Relaxed structures from a DFT study of Sn on Si's site at the Si core of the basal 90° Shockley partial in SiC (P63mc)

They can include metastable forms and reference structures, such as a clean host or a free molecule. Learned potentials proposed many of the starting structures, and made any amorphous part.

The defect in the dipole's cell (C448Si447Sn, charge -2), relaxed in r2SCAN:
896
Lattice="19.5304 -20.1947 -1.4829 17.7455 20.1947 1.5496 0 0 12.3107" pbc="T T T"
C 7.015 -2.98 -0.082
Si 5.337 -2.254 -0.097
C 19.111 -17.97 -0.006
Si 20.904 -17.346 -0.017
C 20.988 -15.451 0.002
C 15.694 -15.424 0.015
Si 17.463 -14.804 0.013
Si 22.778 -14.826 0.003
C 17.502 -12.908 0.025
C 22.817 -12.92 0.024
Si 15.737 -12.276 0.029
Si 21.042 -12.285 0.025
Si 26.39 -12.309 0.045
C 10.429 -10.415 0.03
C 15.737 -10.395 0.04
C 21.053 -10.39 0.039
C 26.4 -10.394 0.048
Si 13.963 -9.781 0.04
Si 19.273 -9.759 0.041
Si 24.62 -9.741 0.044
C 8.648 -7.952 0.006
Si 10.421 -7.359 0.039
C 31.823 -5.333 0.043
Si 6.937 -4.854 -0.031
Si 28.187 -4.555 0.048
C 33.75 -2.816 0.024
C 28.189 -2.581 0.04
Si 31.973 -2.157 0.028
C 13.941 -7.9 0.053
C 19.25 -7.863 0.054
C 24.617 -7.827 0.051
C 29.975 -7.825 0.054
Si 15.696 -7.259 0.058
Si 21.023 -7.227 0.054
Si 26.403 -7.166 0.053
C 10.412 -5.509 0.061
C 15.643 -5.375 0.077
C 20.966 -5.338 0.064
C 26.387 -5.25 0.055
Si 12.139 -4.82 0.081
Si 17.391 -4.727 0.074
Si 22.738 -4.686 0.062
C 12.083 -2.934 0.125
C 17.272 -2.835 0.089
C 22.61 -2.797 0.068
Si 15.479 -2.218 0.107
Si 20.787 -2.182 0.075
Si 26.204 -2.048 0.062
C 15.245 -0.333 0.132
C 20.544 -0.302 0.079
C 25.739 -0.217 0.085
Si 18.753 0.322 0.091
Si 23.992 0.364 0.075
Si 10.321 -2.408 0.153
Si 13.423 0.279 0.186
C 9.896 -0.575 0.449
C 8.31 -0.559 1.102
Si 7.892 -2.392 1.443
C 2.94 -0.318 1.429
Si 4.763 0.293 1.375
C 4.942 2.184 1.438
Si 6.779 2.769 1.442
Si 18.249 -17.334 1.537
C 23.66 -15.47 1.538
C 18.334 -15.44 1.548
Si 20.112 -14.812 1.545
Si 7.768 -7.353 1.539
C 7.781 -5.495 1.522
C 4.443 -2.876 1.454
Si 2.719 -2.214 1.463
C 34.896 -0.293 1.546
Si 36.691 0.331 1.535
C 6.822 4.678 1.496
Si 10.43 10.443 1.544
C 15.803 12.307 1.537
C 21.101 12.283 1.536
Si 17.586 12.931 1.533
Si 22.873 12.885 1.536
Si 12.246 12.971 1.536
C 17.65 14.822 1.517
C 22.911 14.763 1.515
Si 14.105 15.483 1.521
Si 19.439 15.451 1.509
C 19.564 17.348 1.482
Si 17.818 17.995 1.491
Si 14.831 -14.781 1.556
C 14.859 -12.893 1.565
C 20.154 -12.912 1.561
C 25.49 -12.943 1.576
Si 13.091 -12.275 1.568
Si 18.384 -12.283 1.565
Si 23.714 -12.291 1.568
C 13.089 -10.405 1.576
C 18.39 -10.393 1.578
C 23.726 -10.387 1.579
Si 11.313 -9.809 1.572
Si 16.614 -9.765 1.581
Si 21.943 -9.751 1.58
Si 27.292 -9.74 1.589
C 11.302 -7.945 1.579
C 16.588 -7.874 1.595
C 21.928 -7.849 1.591
C 27.298 -7.816 1.591
Si 13.054 -7.3 1.593
Si 18.352 -7.242 1.596
Si 23.708 -7.203 1.591
Si 29.082 -7.161 1.591
C 13.018 -5.425 1.616
C 18.293 -5.355 1.609
C 23.664 -5.308 1.598
C 29.098 -5.234 1.588
Si 9.543 -4.919 1.601
Si 14.752 -4.753 1.62
Si 20.053 -4.711 1.606
Si 30.937 -4.668 1.582
Si 25.447 -4.634 1.597
C 14.648 -2.859 1.646
C 19.926 -2.82 1.615
C 31.029 -2.786 1.574
C 25.341 -2.744 1.602
Si 18.121 -2.2 1.627
Si 34.678 -2.187 1.56
Si 23.478 -2.145 1.607
Si 29.236 -2.063 1.612
C 17.902 -0.316 1.635
C 23.162 -0.277 1.617
Si 21.389 0.337 1.618
Si 31.436 0.368 1.588
C 10.507 2.086 1.645
C 15.929 2.203 1.632
C 21.233 2.232 1.606
C 31.591 2.27 1.563
C 26.419 2.392 1.595
Si 12.301 2.77 1.639
Si 17.695 2.837 1.615
Si 22.98 2.873 1.599
Si 33.358 2.876 1.559
Si 28.157 3.036 1.586
C 12.235 4.673 1.597
C 17.61 4.727 1.593
C 22.915 4.762 1.586
C 28.17 4.891 1.585
Si 8.627 5.29 1.559
Si 14.019 5.332 1.593
Si 19.378 5.364 1.586
Si 24.665 5.423 1.582
Si 29.946 5.448 1.572
C 8.637 7.221 1.553
C 13.991 7.239 1.573
C 19.337 7.258 1.572
C 24.641 7.3 1.574
C 29.955 7.324 1.578
Si 12.204 7.867 1.567
Si 17.559 7.879 1.57
Si 22.87 7.89 1.571
Si 28.178 7.917 1.578
C 12.207 9.777 1.551
C 17.551 9.77 1.555
C 22.856 9.766 1.559
Si 15.777 10.407 1.552
Si 21.09 10.395 1.553
Si 26.397 10.377 1.566
C 9.559 -3.088 1.664
Si 12.867 -2.26 1.672
C 29.726 -0.267 1.724
Si 16.097 0.309 1.66
Si 26.574 0.514 1.662
C 12.572 -0.377 1.753
Si 10.704 0.186 1.887
Si 7.493 0.207 2.75
C 5.625 -0.36 2.884
Si 6.937 -4.854 3.047
C 7.015 -2.98 2.995
Si 5.337 -2.254 2.98
Si 2.08 0.321 2.978
C 7.686 2.106 2.97
C 2.248 2.213 2.999
Si 4.058 2.827 2.986
Si 5.931 5.335 3.036
Si 22.073 15.421 3.046
C 16.908 17.361 3.036
C 19.115 -17.969 3.072
Si 20.906 -17.345 3.061
C 15.695 -15.423 3.093
C 20.989 -15.45 3.08
Si 17.463 -14.803 3.09
Si 22.778 -14.825 3.081
C 17.502 -12.907 3.102
C 22.817 -12.92 3.102
Si 15.736 -12.278 3.106
Si 21.043 -12.285 3.103
Si 26.39 -12.309 3.122
C 10.429 -10.414 3.109
C 15.737 -10.396 3.117
C 21.053 -10.39 3.116
C 26.4 -10.394 3.125
Si 13.963 -9.781 3.118
Si 19.273 -9.759 3.119
Si 24.62 -9.742 3.121
C 8.648 -7.952 3.084
C 13.941 -7.9 3.13
C 19.25 -7.863 3.132
C 24.616 -7.829 3.129
C 29.976 -7.824 3.132
Si 10.421 -7.359 3.117
Si 15.696 -7.259 3.136
Si 21.023 -7.227 3.132
Si 26.401 -7.168 3.13
C 10.412 -5.508 3.139
C 20.966 -5.338 3.142
C 26.384 -5.255 3.134
C 31.823 -5.325 3.124
Si 22.738 -4.686 3.14
Si 28.182 -4.562 3.131
C 22.61 -2.798 3.147
C 33.756 -2.818 3.105
C 28.172 -2.606 3.132
Si 26.206 -2.057 3.142
Si 31.985 -2.147 3.108
C 32.298 -0.266 3.109
Si 34.063 0.345 3.097
C 34.218 2.24 3.094
C 23.851 2.259 3.138
C 29.005 2.397 3.108
Si 9.543 2.694 3.137
Si 20.35 2.85 3.144
Si 30.76 2.931 3.103
Si 25.566 2.956 3.135
C 9.527 4.628 3.116
C 14.932 4.711 3.137
C 20.269 4.739 3.128
C 25.54 4.831 3.124
C 30.814 4.816 3.108
Si 11.319 5.299 3.128
Si 16.708 5.353 3.129
Si 22.03 5.378 3.123
Si 27.296 5.47 3.12
C 11.31 7.221 3.107
C 16.669 7.252 3.111
C 21.993 7.268 3.111
C 27.29 7.335 3.118
Si 9.531 7.87 3.093
Si 14.884 7.873 3.109
Si 20.22 7.881 3.108
Si 25.517 7.909 3.113
C 9.537 9.79 3.082
C 14.883 9.77 3.093
C 20.207 9.767 3.094
C 25.509 9.774 3.106
Si 13.106 10.417 3.089
Si 18.439 10.402 3.091
Si 23.738 10.384 3.096
C 13.131 12.323 3.078
C 18.46 12.298 3.075
C 23.74 12.259 3.08
Si 14.922 12.944 3.074
Si 20.236 12.917 3.071
C 14.983 14.837 3.061
C 20.294 14.806 3.052
Si 16.783 15.465 3.054
C 15.643 -5.375 3.154
Si 12.139 -4.82 3.158
Si 17.391 -4.727 3.152
C 12.083 -2.934 3.202
C 17.271 -2.835 3.166
Si 10.321 -2.408 3.231
Si 15.479 -2.219 3.185
Si 20.787 -2.183 3.153
C 15.244 -0.333 3.21
C 20.545 -0.302 3.159
C 25.754 -0.23 3.179
Si 18.753 0.322 3.17
Si 24.003 0.361 3.157
Si 28.794 0.52 3.15
C 13.24 2.171 3.189
C 18.593 2.216 3.155
Si 15.014 2.819 3.168
Si 13.423 0.279 3.264
C 9.896 -0.575 3.526
C 8.31 -0.559 4.179
C 4.444 -2.876 4.532
Si 7.892 -2.392 4.52
Si 2.72 -2.214 4.54
C 2.941 -0.318 4.506
Si 4.763 0.293 4.452
C 4.943 2.185 4.516
Si 6.779 2.769 4.519
Si 18.25 -17.334 4.615
C 23.661 -15.47 4.615
C 18.334 -15.44 4.625
Si 14.832 -14.78 4.634
Si 20.112 -14.812 4.623
C 14.859 -12.893 4.643
C 20.154 -12.912 4.639
Si 13.09 -12.276 4.645
Si 18.384 -12.283 4.643
Si 23.714 -12.291 4.646
Si 11.314 -9.808 4.649
Si 7.768 -7.353 4.617
C 7.781 -5.495 4.6
C 31.016 -2.76 4.649
Si 34.684 -2.185 4.638
C 34.915 -0.293 4.63
Si 36.701 0.332 4.616
Si 31.441 0.378 4.638
C 31.598 2.276 4.639
Si 33.362 2.879 4.635
Si 28.163 3.011 4.65
C 6.822 4.678 4.573
Si 8.627 5.29 4.637
Si 29.946 5.444 4.648
C 8.637 7.221 4.631
C 19.337 7.258 4.649
Si 12.204 7.867 4.644
Si 17.558 7.879 4.648
Si 22.869 7.89 4.648
C 12.207 9.777 4.629
C 17.551 9.77 4.632
C 22.856 9.766 4.637
Si 10.43 10.444 4.621
Si 15.777 10.407 4.629
Si 21.09 10.395 4.631
Si 26.398 10.377 4.644
C 15.803 12.307 4.615
C 21.101 12.283 4.614
Si 17.586 12.931 4.611
Si 22.873 12.885 4.614
Si 12.246 12.975 4.615
C 17.651 14.822 4.595
C 22.911 14.763 4.592
Si 14.106 15.484 4.599
Si 19.439 15.451 4.587
C 19.564 17.348 4.559
Si 17.819 17.995 4.569
C 18.021 19.891 4.552
C 25.49 -12.943 4.654
C 13.089 -10.406 4.654
C 18.389 -10.394 4.656
C 23.726 -10.387 4.657
Si 16.613 -9.766 4.658
Si 21.943 -9.752 4.658
Si 27.292 -9.74 4.667
C 11.303 -7.944 4.656
C 16.588 -7.875 4.672
C 21.928 -7.85 4.669
C 27.298 -7.816 4.669
Si 13.054 -7.299 4.671
Si 18.352 -7.242 4.673
Si 23.708 -7.203 4.669
Si 29.083 -7.162 4.67
C 13.018 -5.424 4.693
C 18.292 -5.355 4.687
C 23.663 -5.31 4.676
C 29.099 -5.235 4.666
Si 9.543 -4.919 4.679
Si 14.752 -4.753 4.698
Si 20.053 -4.711 4.684
Si 30.931 -4.654 4.659
Si 25.446 -4.636 4.675
C 9.559 -3.088 4.741
C 14.648 -2.859 4.724
C 19.925 -2.821 4.692
C 25.341 -2.748 4.681
Si 12.866 -2.26 4.75
Si 18.121 -2.2 4.704
Si 23.48 -2.147 4.685
Si 29.219 -2.022 4.657
C 17.901 -0.316 4.713
C 23.171 -0.279 4.695
C 29.687 -0.186 4.652
Si 16.096 0.309 4.738
Si 21.394 0.336 4.696
Si 26.66 0.51 4.698
C 10.507 2.086 4.722
C 15.929 2.203 4.71
C 21.235 2.231 4.683
C 26.427 2.383 4.668
Si 12.301 2.77 4.717
Si 17.694 2.837 4.693
Si 22.982 2.871 4.676
C 12.235 4.673 4.675
C 17.609 4.727 4.671
C 22.914 4.761 4.663
C 28.176 4.872 4.651
Si 14.019 5.332 4.671
Si 19.377 5.364 4.664
Si 24.663 5.423 4.661
C 13.991 7.239 4.65
C 24.639 7.3 4.652
C 29.954 7.321 4.655
Si 28.178 7.918 4.656
C 12.572 -0.377 4.831
Si 10.704 0.186 4.964
Si 7.493 0.207 5.828
C 5.624 -0.359 5.962
C 7.686 2.106 6.048
C 19.114 -17.969 6.15
Si 20.906 -17.345 6.139
Si 6.937 -4.854 6.125
C 7.015 -2.98 6.073
Si 5.337 -2.254 6.058
Si 2.084 0.321 6.057
Si 28.819 0.536 6.146
C 2.249 2.214 6.077
Si 4.059 2.827 6.064
Si 5.932 5.335 6.114
Si 20.236 12.917 6.149
C 14.985 14.837 6.139
C 20.294 14.806 6.129
Si 22.073 15.421 6.123
Si 16.784 15.464 6.132
C 16.912 17.36 6.114
C 20.989 -15.45 6.158
C 15.694 -15.423 6.17
Si 17.463 -14.803 6.167
Si 22.778 -14.825 6.159
C 17.502 -12.907 6.18
C 22.817 -12.92 6.18
Si 15.736 -12.279 6.184
Si 21.043 -12.285 6.18
Si 26.39 -12.31 6.2
C 10.429 -10.414 6.185
C 15.737 -10.396 6.195
C 21.053 -10.39 6.194
C 26.4 -10.394 6.203
Si 13.963 -9.781 6.195
Si 19.273 -9.759 6.197
Si 24.62 -9.742 6.199
C 8.648 -7.952 6.161
C 13.941 -7.9 6.208
C 19.25 -7.863 6.209
C 24.617 -7.828 6.206
C 29.976 -7.825 6.209
Si 10.421 -7.359 6.194
Si 15.696 -7.259 6.213
Si 21.022 -7.228 6.209
Si 26.402 -7.167 6.208
C 10.412 -5.508 6.216
C 15.643 -5.375 6.232
C 20.965 -5.339 6.22
C 26.386 -5.253 6.211
C 31.821 -5.319 6.199
Si 12.139 -4.82 6.236
Si 17.391 -4.727 6.23
Si 22.737 -4.687 6.217
Si 28.185 -4.556 6.202
C 17.271 -2.835 6.244
C 22.609 -2.799 6.223
C 33.755 -2.815 6.18
C 28.175 -2.591 6.194
Si 20.787 -2.184 6.23
Si 26.21 -2.053 6.216
Si 31.982 -2.143 6.183
C 20.544 -0.303 6.234
C 32.287 -0.264 6.169
C 25.792 -0.224 6.238
Si 18.753 0.322 6.246
Si 34.061 0.345 6.167
Si 24.025 0.358 6.228
C 18.593 2.216 6.232
C 34.218 2.24 6.171
C 23.854 2.257 6.214
C 29.013 2.408 6.182
Si 9.543 2.694 6.214
Si 15.014 2.819 6.246
Si 20.349 2.85 6.22
Si 25.571 2.948 6.206
Si 30.765 2.936 6.179
C 9.527 4.628 6.194
C 14.931 4.711 6.214
C 20.268 4.739 6.205
C 25.542 4.825 6.198
C 30.817 4.819 6.185
Si 11.319 5.299 6.205
Si 16.707 5.353 6.207
Si 22.028 5.378 6.2
Si 27.299 5.459 6.19
C 11.31 7.221 6.185
C 16.669 7.252 6.189
C 21.992 7.268 6.188
C 27.292 7.327 6.192
Si 9.531 7.87 6.171
Si 14.884 7.873 6.187
Si 20.219 7.881 6.186
Si 25.519 7.908 6.189
C 9.537 9.79 6.16
C 14.883 9.771 6.171
C 20.207 9.767 6.172
C 25.511 9.773 6.183
Si 13.106 10.417 6.166
Si 18.439 10.402 6.168
Si 23.739 10.383 6.174
C 13.131 12.325 6.155
C 18.46 12.298 6.152
C 23.74 12.259 6.157
Si 14.923 12.944 6.152
C 12.083 -2.934 6.28
Si 10.321 -2.408 6.308
Si 15.479 -2.218 6.263
C 15.244 -0.334 6.288
Si 13.422 0.279 6.341
C 13.239 2.171 6.267
C 9.896 -0.575 6.604
C 8.31 -0.559 7.257
Si 4.763 0.293 7.531
C 4.444 -2.876 7.61
Si 7.892 -2.392 7.598
Si 2.72 -2.214 7.619
C 2.941 -0.318 7.586
C 4.943 2.185 7.594
Si 6.779 2.769 7.597
C 19.566 17.347 7.637
Si 17.822 17.995 7.647
C 18.028 19.891 7.632
Si 18.249 -17.334 7.692
C 23.66 -15.47 7.693
C 18.334 -15.44 7.703
Si 14.83 -14.782 7.711
Si 20.112 -14.812 7.7
C 14.859 -12.894 7.721
C 20.154 -12.912 7.716
C 25.49 -12.943 7.732
Si 13.09 -12.276 7.722
Si 18.384 -12.284 7.72
Si 23.714 -12.292 7.723
C 13.089 -10.405 7.731
C 18.389 -10.394 7.733
C 23.726 -10.388 7.735
Si 11.313 -9.809 7.727
Si 16.613 -9.765 7.736
Si 21.943 -9.752 7.735
Si 27.292 -9.74 7.745
C 11.302 -7.945 7.734
C 16.588 -7.875 7.75
C 21.928 -7.85 7.746
C 27.298 -7.816 7.746
Si 7.768 -7.353 7.694
Si 13.054 -7.3 7.748
Si 23.708 -7.204 7.747
Si 29.083 -7.162 7.746
C 7.781 -5.495 7.678
C 29.098 -5.235 7.74
Si 30.931 -4.653 7.737
C 31.015 -2.76 7.726
Si 34.684 -2.185 7.714
Si 29.218 -2.023 7.715
C 34.915 -0.293 7.701
C 29.682 -0.185 7.658
Si 36.701 0.331 7.691
Si 31.439 0.378 7.697
C 31.597 2.276 7.715
C 26.426 2.383 7.745
Si 22.981 2.871 7.749
Si 33.362 2.879 7.712
Si 28.163 3.01 7.722
C 6.822 4.678 7.651
C 17.609 4.727 7.748
C 22.914 4.761 7.739
C 28.176 4.871 7.726
Si 8.627 5.29 7.715
Si 14.019 5.332 7.749
Si 19.377 5.364 7.742
Si 24.663 5.423 7.733
Si 29.945 5.444 7.725
C 8.637 7.221 7.709
C 13.991 7.239 7.728
C 19.337 7.258 7.727
C 24.639 7.3 7.728
C 29.954 7.32 7.732
Si 12.204 7.866 7.722
Si 17.558 7.879 7.725
Si 22.869 7.89 7.725
Si 28.178 7.918 7.73
C 12.207 9.777 7.706
C 17.551 9.77 7.71
C 22.856 9.766 7.714
Si 10.43 10.443 7.699
Si 15.777 10.407 7.707
Si 21.09 10.395 7.708
Si 26.398 10.377 7.721
C 15.804 12.307 7.692
C 21.101 12.283 7.691
Si 17.587 12.931 7.689
Si 22.873 12.885 7.692
Si 12.245 12.978 7.691
C 17.651 14.822 7.672
C 22.911 14.763 7.67
Si 14.106 15.486 7.676
Si 19.44 15.451 7.665
Si 18.352 -7.242 7.751
C 13.018 -5.425 7.771
C 18.292 -5.355 7.765
C 23.663 -5.31 7.753
Si 9.543 -4.919 7.756
Si 14.752 -4.753 7.775
Si 20.053 -4.711 7.761
Si 25.446 -4.636 7.751
C 9.559 -3.088 7.819
C 14.648 -2.859 7.801
C 19.925 -2.821 7.77
C 25.34 -2.748 7.754
Si 12.866 -2.26 7.827
Si 18.121 -2.2 7.782
Si 23.48 -2.148 7.759
C 17.901 -0.316 7.79
C 23.169 -0.279 7.761
Si 16.096 0.309 7.815
Si 21.393 0.337 7.767
Si 26.649 0.511 7.793
C 10.507 2.086 7.8
C 15.929 2.203 7.787
C 21.234 2.231 7.759
Si 12.301 2.77 7.794
Si 17.694 2.837 7.77
C 12.235 4.673 7.753
C 12.572 -0.377 7.908
Si 10.704 0.186 8.042
Si 7.493 0.207 8.906
C 5.625 -0.36 9.04
Si 5.337 -2.254 9.136
Si 2.08 0.321 9.136
C 7.686 2.106 9.126
Si 4.058 2.827 9.142
C 19.111 -17.97 9.228
Si 20.904 -17.346 9.217
C 20.988 -15.451 9.235
C 15.693 -15.425 9.247
Si 17.463 -14.804 9.244
Si 22.778 -14.826 9.236
C 8.648 -7.952 9.239
Si 6.937 -4.854 9.202
C 7.015 -2.98 9.151
C 32.294 -0.265 9.23
Si 34.061 0.345 9.237
Si 28.801 0.52 9.152
C 2.248 2.213 9.155
C 34.217 2.24 9.248
Si 5.931 5.335 9.192
Si 9.531 7.87 9.248
C 9.537 9.79 9.238
C 14.883 9.771 9.248
C 20.207 9.767 9.25
Si 13.106 10.417 9.243
Si 18.439 10.402 9.246
C 13.131 12.325 9.231
C 18.46 12.298 9.23
C 23.74 12.259 9.235
Si 14.923 12.944 9.229
Si 20.236 12.917 9.227
C 14.984 14.837 9.216
C 20.294 14.806 9.207
Si 22.073 15.421 9.201
Si 16.784 15.464 9.209
C 16.911 17.36 9.19
C 17.502 -12.908 9.257
C 22.817 -12.92 9.258
Si 15.737 -12.277 9.26
Si 21.042 -12.285 9.258
Si 26.39 -12.309 9.277
C 10.429 -10.415 9.263
C 15.737 -10.395 9.272
C 21.053 -10.39 9.272
C 26.4 -10.394 9.281
Si 13.963 -9.781 9.273
Si 19.272 -9.759 9.274
Si 24.62 -9.742 9.277
C 13.941 -7.9 9.285
C 19.25 -7.863 9.287
C 24.616 -7.829 9.284
C 29.975 -7.824 9.287
Si 10.421 -7.359 9.272
Si 15.696 -7.259 9.291
Si 21.023 -7.228 9.287
Si 26.401 -7.168 9.285
C 10.412 -5.509 9.294
C 15.643 -5.375 9.309
C 20.966 -5.338 9.297
C 26.384 -5.255 9.288
C 31.822 -5.325 9.274
Si 12.139 -4.82 9.314
Si 17.391 -4.727 9.307
Si 22.737 -4.686 9.294
Si 28.181 -4.564 9.274
C 17.271 -2.835 9.322
C 22.61 -2.798 9.3
C 33.755 -2.817 9.255
C 28.169 -2.607 9.258
Si 15.479 -2.219 9.34
Si 20.787 -2.183 9.307
Si 26.206 -2.06 9.291
Si 31.983 -2.146 9.259
C 20.545 -0.302 9.309
C 25.75 -0.231 9.295
Si 18.753 0.322 9.322
Si 23.998 0.361 9.299
C 13.24 2.171 9.345
C 18.593 2.216 9.31
C 23.849 2.26 9.289
C 29.003 2.394 9.258
Si 9.543 2.694 9.292
Si 15.014 2.819 9.323
Si 20.35 2.85 9.297
Si 30.759 2.93 9.255
Si 25.564 2.958 9.278
C 9.527 4.628 9.271
C 14.932 4.711 9.292
C 20.269 4.739 9.282
C 25.54 4.831 9.272
C 30.813 4.815 9.263
Si 11.319 5.299 9.283
Si 16.708 5.353 9.284
Si 22.03 5.378 9.277
Si 27.295 5.469 9.261
C 11.31 7.221 9.262
C 16.669 7.252 9.267
C 21.993 7.268 9.266
C 27.291 7.334 9.266
Si 14.884 7.873 9.264
Si 20.22 7.881 9.263
Si 25.517 7.909 9.265
C 25.51 9.774 9.26
Si 23.738 10.384 9.251
C 12.083 -2.934 9.358
Si 10.321 -2.408 9.386
C 15.244 -0.333 9.365
Si 13.423 0.279 9.419
C 9.897 -0.575 9.682
C 8.31 -0.559 10.335
C 29.717 -0.27 10.595
Si 4.763 0.293 10.608
C 4.443 -2.876 10.687
Si 7.892 -2.392 10.676
Si 2.719 -2.214 10.696
C 2.94 -0.318 10.663
C 4.942 2.184 10.671
Si 6.779 2.769 10.675
C 6.822 4.678 10.729
C 22.911 14.763 10.748
Si 19.439 15.451 10.742
C 19.564 17.348 10.715
Si 17.819 17.995 10.725
C 18.021 19.891 10.712
Si 18.244 -17.336 10.77
C 23.66 -15.47 10.771
C 18.332 -15.442 10.781
Si 14.837 -14.773 10.789
Si 20.111 -14.813 10.778
C 14.863 -12.888 10.799
C 20.153 -12.913 10.794
C 25.49 -12.943 10.81
Si 13.092 -12.275 10.8
Si 18.383 -12.284 10.798
Si 23.713 -12.292 10.801
C 13.089 -10.405 10.809
C 18.389 -10.394 10.811
C 23.726 -10.387 10.813
Si 11.313 -9.81 10.805
Si 16.613 -9.765 10.814
Si 21.943 -9.752 10.813
Si 27.292 -9.74 10.823
C 11.302 -7.945 10.812
C 16.588 -7.875 10.827
C 21.928 -7.849 10.824
C 27.298 -7.816 10.824
Si 7.768 -7.353 10.772
Si 13.054 -7.3 10.826
Si 18.352 -7.242 10.829
Si 23.708 -7.203 10.824
Si 29.082 -7.161 10.824
C 7.781 -5.495 10.755
C 13.018 -5.425 10.849
C 18.293 -5.355 10.842
C 23.664 -5.308 10.831
C 29.098 -5.233 10.818
Si 9.543 -4.919 10.834
Si 20.053 -4.711 10.839
Si 30.937 -4.668 10.815
Si 25.447 -4.634 10.829
C 19.926 -2.82 10.847
C 31.028 -2.786 10.801
C 25.341 -2.744 10.834
Si 34.678 -2.187 10.792
Si 23.477 -2.145 10.838
Si 29.235 -2.063 10.762
C 23.162 -0.277 10.842
C 34.896 -0.293 10.784
Si 21.389 0.337 10.846
Si 36.691 0.331 10.772
Si 31.43 0.368 10.751
Si 26.541 0.517 10.825
C 21.233 2.232 10.837
C 31.589 2.27 10.792
C 26.415 2.393 10.818
Si 17.695 2.837 10.848
Si 22.98 2.873 10.829
Si 33.357 2.876 10.788
Si 28.155 3.034 10.79
C 12.235 4.673 10.83
C 17.61 4.727 10.826
C 22.915 4.762 10.817
C 28.169 4.889 10.793
Si 8.627 5.29 10.792
Si 14.019 5.332 10.826
Si 19.378 5.364 10.819
Si 24.665 5.423 10.813
Si 29.946 5.448 10.803
C 8.637 7.221 10.786
C 13.991 7.239 10.806
C 19.337 7.258 10.805
C 24.641 7.3 10.806
C 29.955 7.323 10.809
Si 12.204 7.867 10.799
Si 17.559 7.879 10.803
Si 22.869 7.89 10.803
Si 28.178 7.917 10.808
C 12.207 9.777 10.784
C 17.551 9.77 10.788
C 22.856 9.766 10.792
Si 10.43 10.444 10.777
Si 15.777 10.407 10.785
Si 21.09 10.395 10.786
Si 26.397 10.377 10.799
C 15.803 12.307 10.77
C 21.101 12.282 10.769
Si 17.586 12.931 10.766
Si 22.873 12.885 10.769
Si 12.246 12.975 10.767
C 17.651 14.822 10.75
Si 14.106 15.485 10.752
Si 14.752 -4.753 10.853
C 9.559 -3.088 10.897
C 14.648 -2.859 10.879
Si 12.867 -2.26 10.905
Si 18.121 -2.2 10.859
C 17.902 -0.315 10.867
Si 16.097 0.309 10.893
C 10.507 2.086 10.878
C 15.929 2.203 10.865
Si 12.301 2.77 10.872
C 12.572 -0.377 10.986
Si 10.704 0.186 11.12
Si 7.493 0.207 11.983
C 5.625 -0.36 12.117
Si 2.079 0.321 12.212
C 7.686 2.106 12.203
C 2.247 2.213 12.232
Si 4.058 2.827 12.219
C 32.236 -0.269 12.324
Si 34.033 0.343 12.321
Sn 28.703 0.453 12.319
C 34.209 2.237 12.326
C 29.005 2.545 12.34
Si 30.769 2.952 12.335
C 9.527 4.628 12.349
C 30.826 4.833 12.341
Si 5.931 5.335 12.269
Si 27.299 5.463 12.346
C 11.31 7.221 12.34
C 16.67 7.252 12.344
C 21.993 7.268 12.344
C 27.292 7.33 12.347
Si 9.531 7.87 12.326
Si 14.885 7.873 12.342
Si 20.22 7.881 12.341
Si 25.519 7.908 12.345
C 9.537 9.79 12.315
C 14.883 9.77 12.326
C 20.207 9.767 12.328
C 25.51 9.773 12.338
Si 13.106 10.417 12.321
Si 18.439 10.402 12.324
Si 23.738 10.383 12.329
C 13.131 12.323 12.308
C 18.46 12.298 12.308
C 23.74 12.258 12.313
Si 14.922 12.944 12.306
Si 20.236 12.917 12.305
C 14.983 14.837 12.294
C 20.294 14.806 12.285
Si 22.073 15.421 12.279
Si 16.783 15.465 12.287
C 16.908 17.361 12.269
C 13.24 2.171 12.422
C 18.593 2.216 12.388
C 23.846 2.261 12.37
Si 9.544 2.694 12.37
Si 15.015 2.819 12.401
Si 20.35 2.85 12.376
Si 25.562 2.955 12.364
C 14.932 4.711 12.37
C 20.27 4.739 12.36
C 25.542 4.829 12.354
Si 11.319 5.299 12.361
Si 16.708 5.353 12.362
Si 22.03 5.378 12.355
C 18.02 19.89 13.787
